crystal & symmetry & case & functional & result \\
\hline
Mn6Ge & P-1 & - & r2SCAN meta-GGA & shear modulus 44 GPa; Young's modulus 110 GPa \\
Ga2Ti2Sn2O9 & Pbcn & - & r2SCAN meta-GGA & net magnetic moment 0.00 μB per atom \\
monoclinic TcGa31Sn8Sb16Te7I & Cm, No. 8 & - & r²SCAN+rVV10 & density 5.53 g/cm³; energy above competing phases 92 meV/atom; cohesive energy 3.13 eV/atom \\
monoclinic Na3ScGe2Se6 & C2, No. 5 & - & HSE06 hybrid DFT & calculated band gap 2.78 eV \\
monoclinic AgSi2P3 & Cc, No. 9 & - & r2SCAN meta-GGA & density 3.67 g/cm³; energy above competing phases 8 meV/atom; cohesive energy 3.88 eV/atom \\
orthorhombic TiPt2 & Immm, No. 71 & (013) surface plane & r2SCAN meta-GGA & work function 4.82 eV \\
hexagonal Ba3Th3MoSb2 & P-62m, No. 189 & - & DFT (PBEsol) & shear modulus 21 GPa; Young's modulus 54 GPa \\
hexagonal Co5GaSb2 & P6_3mc, No. 186 & - & r2SCAN meta-GGA & largest atomic moment 2.18 μB; magnetisation 0.50 T; size of the spin polarisation at Fermi level 9 %; lead of parallel spins over the best other order 188 meV per magnetic atom \\